DFT results

Q: What does DFT-r2SCAN give for an O atom (bonded to 1 In, 1 Ga and 1 Zn; 2.33 Å from the defect) at an O vacancy holding one H (charge +1; as H on metal; the missing O was bonded to 1 Ga and 3 Zn; nearest metals Ga at 1.8 Å, Zn at 2.1 Å, Zn at 2.3 Å, Zn at 2.8 Å and Zn at 2.9 Å) in a-InGaZnO4 obtained at a quenching rate of 270 K ps⁻¹ (remark: not checked against measurements; a learned potential made the glass; without the cell's charged background, about 0.2 eV higher per unit of positive charge; with the core hole its sign may differ)?
A: The initial-state O 1s binding-energy shift (relative to its element's mean in the defect-free film) is -0.31 eV and the initial-state O 1s binding-energy shift (relative to the same atom without the defect) is 0.32 eV.